compound & theory & interfacial separation [Å] \\
\hline
Ru (0001) on an antifluorite-type Li2O (111) substrate & r²SCAN+rVV10 & 2.66 \\